DFT results

ordered Al₀.₂₅In₀.₇₅ in #221; revPBE (remark: doubtful: the cell and its end members may not have kept one structure); ΔE_mix vs. Fm3̄m Al and Fm3̄m In: 134.7 meV atom⁻¹